First-principles data

When tetragonal lead titanate (under +0.5% of biaxial strain in the (001) plane) is calculated with DFT (PBEsol) (remark: doubtful: it relaxed to a cell whose proportions differ from the given one's by over 8%), the theoretical width of the largest electronic gap close to E$_F$ is 1.642 eV and the theoretical occupied-unoccupied gap is 1.642 eV.